Simulation summary

| Formula | Symmetry | Theory | Result |
|---|---|---|---|
| tetragonal Ca2Ir4InSn3 | P-4m2, no. 115 | DFT (r2SCAN) | Ca 3d contribution to N(EF) in states per eV per Ca atom 0.26; Ir 5d contribution to N(EF) in states per eV per Ir atom 0.41; In 5s contribution to N(EF) in states per eV per In atom 0.070; In 5p contribution to N(EF) in states per eV per In atom 0.36; Sn 5s contribution to N(EF) in states per eV per Sn atom 0.062; Sn 5p contribution to N(EF) in states per eV per Sn atom 0.30 |
| triclinic TlAgHg2Cl8 | P-1, no. 2 | r²SCAN+rVV10 | volume 26.3 Å³ per atom |
| cubic ThRhBi | F-43m, no. 216 | r²SCAN+rVV10 | K0 116 GPa |
| orthorhombic Ti4PdC2 | Cmcm, no. 63 | DFT (r2SCAN) | volume 13.0 Å³ per atom |
| rhombohedral MgMn4O8 | R-3m, no. 166 | r²SCAN+U shifted to the HSE06 gap | long-wavelength refractive index 2.24; high-frequency dielectric constant 5.00; real part of the complex refractive index at 589 nm 2.37; long-wavelength Δn 0.238; birefringence value (Δn) at λ = 589 nm 0.275; optical absorption edge at 1 μm⁻¹ (direct transitions only) 2.96 eV |
| monoclinic Sr2Au6ZnGe | C2/m, no. 12 | DFT (r2SCAN) | Sr 4d contribution to N(EF) in states per eV per Sr atom 0.34; Au 5d contribution to N(EF) in states per eV per Au atom 0.065; Zn 3d contribution to N(EF) in states per eV per Zn atom 0.008; Ge 4s contribution to N(EF) in states per eV per Ge atom 0.056; Ge 4p contribution to N(EF) in states per eV per Ge atom 0.47 |
| MgHfIr2 | Fm-3m | DFT (r2SCAN) | plasma energy ħω_p 1.55 eV; RMS Fermi velocity 5.34 ×10⁵ m/s; product of resistivity and mean free path 114 ×10⁻¹⁶ Ω m² |
| tetragonal MoMnPd4 | P4/mmm, no. 123 | DFT (r2SCAN) | E_f -0.25 eV per atom |
| hexagonal Nb2Ni3Ge | P6_3/mmc, no. 194 | DFT (r2SCAN) | CIE L* 79; CIELAB red-green coordinate a* 2; CIELAB b* (+ yellow, − blue) 0.00; CIELAB chroma C* 2 |
| C2H12Br4HgN2O | P21/m | r²SCAN+rVV10 shifted to the HSE06 gap | index of refraction at 589 nm for light polarized 22° from the c-axis 1.85; refractive index for 589 nm light polarised at an angle of 38° to the a-axis 1.87; refractive index nb at 589 nm 1.94 |
| tetragonal La5PS4 | I4/mmm, no. 139 | r²SCAN+rVV10 | imaginary dielectric function ε2 (interband only) at 0.5 eV 15; imaginary dielectric function ε2 (interband only) at 0.75 eV 3.7; imaginary dielectric function ε2 (interband only) at 1 eV 2.4; imaginary dielectric function ε2 (interband only) at 1.25 eV 1.5; imaginary dielectric function ε2 (interband only) at 1.5 eV 1.2; imaginary dielectric function ε2 (interband only) at 2 eV 2.0 |
| tetragonal V2Sb | I4/mmm, no. 139 | DFT (r2SCAN) | electronic density of states at the Fermi level N(EF) 0.38 per eV per atom |